Compound & Symmetry & System & Functional & DOS within ~0.4 eV of E_F [states/eV per atom] \\
\hline
Li3Tl & Fm-3m & neutral O in an interstitial position, 32-atom cell & TASK & 0.319 \\